Calculated properties

When V2B3 in Cmcm (-2% biaxial strain in the (001) plane) is calculated with r2SCAN+D3(BJ), the density of states within about 0.2 eV of the Fermi level is 0.354 states/eV per atom, the energy relative to the unstrained cell is 15.29 meV/atom and the mean in-plane stress, positive in tension is -15.75 GPa.